First-principles data

DFT-r2SCAN run on Al5Co2Hf (I4/mmm) finished: electronic density of states near the Fermi level (within about 0.2 eV) = 0.409 states/eV per atom
HSEsol run on LaO (I-43m), (1 1 0) surface, film thickness 10.5 Å (remark: doubtful: it includes the strain energy of another functional's geometry) finished: surface energy γ = 0.8 J/m²